Calculations on the reaction O-Fe(iPr-amd)* + H2O + H2O → O-Fe(OH)* + HiPr-amd + H2O (co-reactant's ligand exchange; following O-H* + Fe(iPr-amd)2 → O-Fe(iPr-amd)* + HiPr-amd; the grafted Fe is bonded to one O and one OH of the surface; iPr-amd = N,N'-diisopropylacetamidinato) on α-cristobalite SiO2(101) with 4.9 single silanols per nm² (1.63 nm² cell) with r2SCAN+rVV10 yield a d_Fe-O (new bond, final state) of 1.79 angstrom.